Calculated properties

DFT-HSE06 run on orthorhombic indium tantalate [Cmcm] finished: computed E_gap = 4.71 eV
DFT-HSE06 run on tetragonal Ga₂Os₂LaC [P4/mmm] finished: computed E_gap = 0.00 eV